Simulation summary

RbTh2(PO4)3 (C2/c)
functional: DFT (r2SCAN)
elastic constant C11: 173 GPa
elastic constant C12: 55.3 GPa
elastic constant C13: 51.4 GPa
elastic constant C22: 217 GPa
elastic constant C23: 66.0 GPa
elastic constant C33: 143 GPa

monoclinic Ca2Mg3Pd2 (C2/m)
functional: DFT (r2SCAN)
elastic constant C11: 71.5 GPa
elastic constant C12: 34.8 GPa
elastic constant C13: 30.3 GPa
elastic constant C22: 76.0 GPa
elastic constant C23: 49.4 GPa
elastic constant C33: 77.4 GPa